{"compound": "CuPtYSi2", "space_group": "No. 129", "method": "r²SCAN", "Y-site Vzz [×10²¹ V/m²]": 4.55, "(Vxx − Vyy)/Vzz at the Y site": 0.00, "Cu-site Vzz [×10²¹ V/m²]": -2.30, "(Vxx − Vyy)/Vzz at the Cu site": 0.00, "size of the Cu NMR quadrupolar coupling CQ [MHz]": 12.2, "highest Cu NQR frequency [MHz]": 6.12}
{"compound": "AlCaBa", "space_group": "No. 107", "method": "r²SCAN", "bulk modulus K [GPa]": 20}
{"compound": "RbMnN3O6", "space_group": "No. 146", "method": "r²SCAN+U", "hull distance [meV per atom]": 190, "ρ [g cm⁻³]": 3.22}
{"compound": "FrFe2Te3", "space_group": "Cmcm", "method": "r²SCAN+rVV10", "average Bader charge of Fr [e]": 0.79, "average Bader charge of Fe [e]": 0.63, "average Bader charge of Te [e]": -0.68}